Computed values

hexagonal La2O3 in P-3m1, N on O's site next to Si on La's site, charge +2, at a 4-fold site of O, C1 symmetry, atom: the defect's Si, with 3 O and 1 N as neighbours by r2SCAN => on-site force constant (stiffest axis, with all other atoms held) 42.7 eV/Å², on-site force constant (middle axis, with all other atoms held) 35.9 eV/Å², on-site force constant (softest axis, with all other atoms held) 31.8 eV/Å²
β-Si₃N₄(0001) (NH₂: 6.0 nm⁻², NH: 6.0 nm⁻²), etch step (*N)2(*NH)ZrF + HF(g) + H2O(g) → (*N)2ZrF2···*NH2 + H2O(g) (HF adding across the Zr-N back bond (to *NH), with H2O as the proton's relay; Zr in place of the reacting Si atom; the site also has a dative bond to *NH), lateral cell size: 1.50 nm² by transition-state theory on rev-vdW-DF2//r2SCAN+rVV10 (remark: r2SCAN+rVV10 missed its lab check on barriers; a proton is already shared or passed in the adsorbed state) => log10 of the rate constant of crossing the barrier in s⁻¹ (from the adsorbed state, 25 °C) 1.9, log10 of the rate constant of crossing the barrier in s⁻¹ (from the adsorbed state, 250 °C) 6.3, log10 of the rate constant of crossing the barrier in s⁻¹ (from the adsorbed state, 600 °C) 8.6
amorphous SiO₂ with 4.1 OH/nm², those unreacted O-H bonds that were held in place (3 per cell) around the step O-H* + O-Hf(OMe)3* → (O)2Hf(OMe)2* + MeOH (earlier: Hf(OMe)4 monomer binds at O-H and loses OMe as MeOH), slab model with a cell area of 1.5 nm² by finite-field PBEsol (remark: not checked against measurements; one small patch, and a learned potential made the glass; each bond is taken as a local mode) => summed infrared intensity of their stretches (before the step, field normal to the surface) 573 km/mol
clean Mo(110), band of the symmetric Mo-N stretch of NH bonded to C and two Mo (mixed with the skeletal bend at C bonded to two C, Mo and N; one mode per cell) at the reacting site after the step aniline → NHPh* + H* (aniline dissociates at a bond to H), slab model with a cell area of 1.1 nm² by rev-vdW-DF2 (remark: such values missed their lab check in r2SCAN+rVV10; the product may have lower forms) => harmonic wavenumber 394 cm-1
one adsorbed nickel atom at a step with a triangular microfacet (B type) on the (0001) surface of osmium by transition-state theory on PBEsol with r2SCAN+rVV10's prefactor (remark: the same calculation in r2SCAN+rVV10 missed its lab check on barriers) => rate per path of descending the step by a hop (25 °C) 32000 s⁻¹, rate per path of descending the step by a hop (100 °C) 1.2e+06 s⁻¹, rate per path of descending the step by a hop (250 °C) 7.9e+07 s⁻¹, rate per path of descending the step by a hop (400 °C) 7.9e+08 s⁻¹
joint attack of HF and H₃O⁺ on Si(OH)₃-OAl(OH)₂(H₂O) (a cluster representing aluminum silicate) that breaks the Si–O bond in water, associative route in 1 M pre-associated etchant with 3 extra explicit solvent waters by ωB97M-V/C-PCM//B3LYP-D4 (remark: this method missed its lab check; includes the metal's uptake of water; the metal may hold too few waters; forms with a further bridge, which can be much lower, were left out) => Gibbs energy of the reactant complex relative to the separated reactants (25 °C) -75.3 kJ/mol, Gibbs energy of the first transition state relative to the separated reactants (Si-F forms, 25 °C) -26.1 kJ/mol, Gibbs energy of the first intermediate relative to the separated reactants (adduct, 25 °C) -34.7 kJ/mol, Gibbs energy of the second transition state relative to the separated reactants (2 H transfers, 25 °C) -18.2 kJ/mol, Gibbs energy of the second intermediate relative to the separated reactants (adduct, 25 °C) -63.0 kJ/mol, Gibbs energy of the third transition state relative to the separated reactants (Si-O breaks, 25 °C) -27.8 kJ/mol
wurtzite AlN in P63mc, Au on Al's site, charge 0, spin 1, about C1 symmetry, nucleus: Al with 4 N at 1.87 to 1.89 Å, 3.22 Å from the atom with the most spin by HSE06 (remark: the isotropic part lacks core polarization) => isotropic ²⁷Al hyperfine coupling a -7.31 MHz, axial ²⁷Al hyperfine coupling b (A∥ = a + 2b) 0.34 MHz
a shorted capacitor of wurtzite Al0.67Sc0.33N (0001) between Ti-ended TiN(111) electrodes, 8 cation planes thick, ordered alloy with zigzag chains of the rarer cation, rock-salt TiN strained to fit the film, abrupt single-domain model, with 1/3 N removed and 1/3 O added for each outermost cation at its top interface, polarized toward the top interface by TASK on r2SCAN+rVV10 geometries (remark: not checked against measurements; the electrode is strained by up to 5.6%) => shift of the top interface's electron barrier from the stoichiometric interface's -1.10 eV
Si dangling bond (three C back bonds) near the interface of SiO₂ with the polar faces of 4H-SiC, 0.8 Å into the 4H-SiC from interface 1, the Si face, (0001), of 4H-SiC against SiO2, total charge 0, reaction: among the atoms of Si-H + H2S, a step that breaks Si-H and S-H and forms Si-H, Si-S and O-H by HSE06 (remark: one path at one site in one model; a more direct path may be much lower; not checked against measurements) => energy of the transition state relative to the neutral passivated site alone and H2S in the gas 2.41 eV
threefold-coordinated In atom (two P neighbors, one O neighbor, one dangling bond) near the Al₂O₃/In-terminated InP(001) interface, 0.4 Å into the InP from interface 2, the lower cation-terminated (001) face of InP against Al2O3, total charge 0, reaction: In-H → H in one of that atom's back bonds by r2SCAN + transition-state theory with a kT/h prefactor (remark: one path at one site in one model; the bonds that change differ from those named; the products have a lower arrangement; not checked against measurements) => log10 of the zero-point-corrected reverse rate per second (at 125 °C) 2.6, log10 of the zero-point-corrected reverse rate per second (at 400 °C) 7.0
non-crystalline In–Ga–Zn oxide with [In]:[Ga]:[Zn] = 2:1:3, In atom (bonded to 5 O at 2.04 to 2.28 Å), melt-quench model no. 3, without defects by LAK on r2SCAN geometries (remark: such values missed their lab check, which had only other elements; a learned potential made the glass) => quadrupole coupling C_Q of ¹¹⁵In -214 MHz
bare C54-TiSi2(001), O atom (in C6O5W; bonded to C, and to Ti of the surface; one of 2 alike) of reacted W(CO)6 (split into C6O5W (on Si and Ti) and O (on Si and Ti)), coverage 0.64 per nm² by r2SCAN+rVV10 (remark: the thin slab distorts; the surface is metastable, as it has a lower form; other products may be lower) => bond length O-C 1.18 Å, bond length O-Ti (to the surface) 2.27 Å, height above the adsorbate-free surface's top heavy atom 2.3 Å
pristine (110) surface of rutile SnO₂, ordered monolayer of the sulfonic acid C4H10O3S (R-SO3H → RSO3* + H*, R = butyl, H* on a surface anion), 4.66 molecules/nm², 2 per cell by r2SCAN+rVV10 on rev-vdW-DF2 geometries (remark: this kind of calculation missed its lab check; sensitive to the slab's thickness; such changes were mostly too negative; not every molecule is bonded to the surface) => change in work function on coating (the step in the vacuum level, with no band bending) -0.64 eV
Al₀.₂₅Ga₀.₇₅N coherently grown on (0001)-oriented GaN, N atom (bonded to 3 Ga at 1.87 to 2.00 Å and 1 Al at 1.94 Å; 3.2 Å from the defect's centre; 1.0 Å into the Al0.25Ga0.75N from the interface at the Ga face (0001) of GaN) at an N vacancy (charge +3; 1.6 Å into the GaN from the interface at the Ga face (0001) of GaN) in a stack by PBEsol ΔSCF on HSE06 geometries (remark: atoms' shifts narrowly missed their lab check; one small model of the interface; the alloy is an ordered stand-in) => core-level N 1s binding-energy shift (relative to the same atom without the defect) 1.23 eV, initial-state part of the N 1s shift (relative to the same atom without the defect) 1.36 eV, final-state (screening) part of the N 1s shift (relative to the same atom without the defect) -0.13 eV
rhodium in Fm-3m, cleavage fracture on a (111) plane decorated with Pd_Rh substitutional defects, 4.0 Pd atoms/nm² (1 per 4 primitive surface cells), charge-neutral supercell, cleaved between atomic layers 2.19 Å apart by PBEsol on rescaled r2SCAN geometries (remark: the same calculation in r2SCAN missed its lab check; may be of another magnetic state) => change in the relaxed work of separation per Pd atom (its segregation energy from the crystal to the new surface, negative if it embrittles) -0.45 eV, relative change in the relaxed work of separation (from the pure crystal's) -6.0 %
amorphous hydrogenated silicon-rich nitride (SiN:H) with 13 atomic percent hydrogen (simulation cell Si₅₂N₅₆H₁₆), reaction Si-Si + HCl → Si-Cl + H-Si of one molecule with one Si-Si bond, at one 2.43 Å bond picked for a low transition state, with the attacked Si bonded to 1 H, 2 N and 1 Si, and the leaving Si to 3 N and 1 Si at angles of 91°, 98° and 145° to the bond, before the molecule comes by r2SCAN+rVV10 (remark: the glass is a bond-switching model) => Bader charge of the attacked Si 2.26 e, Bader charge of the leaving Si 2.22 e
BN in F-43m, vacancy of B next to interstitial H, charge +1, spin 3/2, about C3v symmetry, nucleus: N with 3 B at 1.53 Å, with the most spin, mean of 3 alike by r2SCAN on HSE06 geometries (remark: a state with opposed spins is lower; not HSE06's ground state; in a test radical the isotropic part was over 25% off the all-electron value) => isotropic ¹⁴N hyperfine coupling a 17.3 MHz, axial ¹⁴N hyperfine coupling b (A∥ = a + 2b) 11.2 MHz
Ru in P63/mmc, cleavage through a sheet of Ir on Ru sites in the (0001) plane, 3.95 Ir per nm² or 1 per 4 primitive cells of the plane, neutral cell, cut between atomic planes 2.13 Å apart by r2SCAN (remark: not checked against measurements) => change in the rigid work of separation per Ir atom (from the pure crystal's) -0.28 eV, peak traction (in rigid separation) 39.2 GPa, relative change in the peak traction (from the pure crystal's) -1.0 %
isolated Co atom adsorbed on Pt(111) covered by two pseudomorphic Ru overlayers by RPBE (remark: the same calculation in r2SCAN+rVV10 missed its lab check on metal adatoms; the added element's arrangement is assumed) => adsorption energy from the free atom (negative if bound) -3.491 eV
antiferrodistortive strontium titanate, point defect Au(Ti), -2 charge state, S = 1/2, symmetry close to C1 by PBEsol on HSE06 geometries (remark: this charge is never the stable one; some of the distortion may be the host's own) => net spin on all the Au atoms 0.47 electrons, net spin on all the O atoms 0.41 electrons, net spin on all the Sr atoms -0.01 electrons, net spin on all the Ti atoms 0.13 electrons
polar orthorhombic (Pca21) Hf0.25Zr0.75O2 with Ge on 3.12% of the cation sites, stress-free, one quasi-random Zr24Hf7GeO64 cell, uniform polarization reversal with the polar and spacer layers swapping roles by PBEsol (remark: not checked against measurements; another path to the same state is lower) => switching barrier 82.1 meV per formula unit
monoclinic hafnium oxide in P2₁/c, S(O)-Al(Hf) associate, charge +3, at a 3-fold site of O, C1 symmetry, local vibrational mode: the highest of 2, mainly a stretch of O-S by r2SCAN (remark: its lab check passed, but had no case like this) => isotope shift of the harmonic wavenumber (³⁴S in place of ³²S at the defect's S) -7.5 cm-1, isotope shift of the harmonic wavenumber (¹⁸O in place of ¹⁶O at an O 1.56 Å from the defect's S) -35.5 cm-1
amorphous gallium zinc oxide with an atomic Ga:Zn ratio of 5:1, O atom (bonded to 2 Ga and 1 Zn; 3.31 Å from the defect) at an O vacancy holding one H (charge +1; as H on metal; the missing O was bonded to 3 Ga; nearest metals Ga at 1.8 Å, Ga at 1.8 Å, Ga at 2.0 Å, Zn at 2.9 Å and Ga at 3.0 Å) by r2SCAN (remark: not checked against measurements; a learned potential made the glass; without the cell's charged background, about 0.2 eV higher per unit of positive charge; with the core hole its sign may differ) => initial-state O 1s binding-energy shift (relative to its element's mean in the defect-free film) -0.25 eV, initial-state O 1s binding-energy shift (relative to the same atom without the defect) -0.06 eV
Sb substituted at the Ru position in non-crystalline Ru₅₀Zr₅₀, averaged over the different sites by RPBE on r2SCAN geometries (remark: not checked against measurements; a learned potential made the glass; some hops differ from the host atom's; sites were chosen for an easy hop of the host's atom) => binding energy to a neighbouring Ru vacancy (positive if they attract) 0.17 eV
RuTi in Pm-3m, dissolved Au, rich limits set by the pure elements or spontaneous vacancies, ignoring other compounds by PBEsol on r2SCAN geometries (remark: the same calculation in r2SCAN missed its lab check; may not be converged with the cell's size; this route is in doubt) => equilibrium activation energy of diffusion by Ti vacancies, from its most stable site (Ru-rich) 5.22 eV, equilibrium activation energy of diffusion by Ti vacancies, from its most stable site (Ti-rich) 8.97 eV
NbOI₂-type NbOCl₂ monolayer, +4% uniaxial strain along the halogen-bridged axis, other axis clamped, relaxed from a polar start by LDA (remark: the same calculation in r2SCAN+rVV10 missed its lab check) => polar displacement of the metals along the metal-oxygen chain axis 0.051 Å
Al(dmap)Cl adsorbed on Al-terminated NiAl(100), dmap: 1-dimethylamino-2-propoxide by rev-vdW-DF2 => shortest bond from adsorbate Al to surface Al 2.58 Å, shortest bond from adsorbate O to surface Al 1.88 Å, shortest bond from adsorbate Cl to surface Al 2.37 Å, longest C-C bond length within the adsorbate 1.53 Å, Al-O bond length within the adsorbate 1.90 Å, C-O bond length within the adsorbate 1.44 Å
shorted metal-ferroelectric-metal structure of Pca2_1 Hf₀.₅Zr₀.₅O₂(001) with O-terminated RuO₂(100) as top and bottom electrodes, 8 cation planes thick, ordered alloy, rutile RuO2 strained to fit the film, abrupt single-domain model, polarization counted from cubic fluorite, with 1/2 H added for each outermost cation at its top interface, polarized toward the top interface, at the interface that the polarization points toward by r2SCAN+rVV10 (remark: not checked against measurements; an electrode reconstructed; the film reconstructed here) => areal density of contacts from the film's Hf to the electrode's Ru 6.3 per nm², shortest length of contacts from the film's Hf to the electrode's Ru 2.73 Å, mean length of contacts from the film's Hf to the electrode's Ru 3.26 Å, areal density of contacts from the film's Zr to the electrode's Ru 6.3 per nm², shortest length of contacts from the film's Zr to the electrode's Ru 2.77 Å, mean length of contacts from the film's Zr to the electrode's Ru 3.18 Å
SnS-type PbGeSSe monolayer with Ge and Se on top and Pb and S on the bottom, with the ferroelectric distortion removed, ferroelectric-phase lattice kept by HSE06 on r2SCAN+rVV10 geometries (remark: not checked against measurements) => energy relative to the polar form 114.50 meV per 4-atom cell
diffusion of the pair of substitutional Cu and a vacancy on Ti sites along the Σ13 (510)[001] symmetric tilt grain boundary in rock-salt TiN by r2SCAN (remark: not checked against measurements) => segregation energy from the same defect in bulk TiN (negative if bound) -1.42 eV
unsupported 6-cation-layer ZrO₂ (101) slab cleaved from the tetragonal P42/nmc phase, bare slab with 2 Nd replacing Zr in the second cation layer and 1 oxygen vacancy per 45 Å² in-plane cell, indices in the 3.6 × 3.6 × 5.2 Å basis by r2SCAN on r2SCAN+rVV10 geometries (remark: the same calculation in r2SCAN+rVV10 missed its lab check; the doped film is only metastable with the dopants in the middle; includes a rearrangement of a face with the dopants in the middle) => segregation energy from the film's middle (negative if favorable) -0.457 eV per Nd
zirconium silicate in I4₁/amd, point defect Al(Si), spin-1 center in the +1 charge state, symmetry close to C2 by PBEsol on HSE06 geometries (remark: a lower, rearranged state exists; not a gapped ground state in this method) => net spin on all the Al atoms -0.01 electrons, net spin on all the O atoms 2.07 electrons, net spin on all the Si atoms -0.01 electrons, net spin on all the Zr atoms -0.05 electrons